First-principles data

Formula	System	Method	Remark	Log10 of the rate constant of the reaction from the adsorbed state in s⁻¹ (250 °C)
a-SiO₂ with a surface OH coverage of 4.1 per nm²	reaction O-H* + Ru(C6H6)(chd) → O-Ru(chd)(C6H6·H)* (Ru(C6H6)(chd) = (benzene)(1,3-cyclohexadiene)ruthenium), 1.45 nm² supercell, gas pressure 10 Pa	transition-state theory on rev-vdW-DF2//r²SCAN+rVV10	this method missed its lab check on sticking probabilities; a lower path may exist; one patch of a glass that a learned potential made; the slab has a lower form; with estimated vibrations	-3.3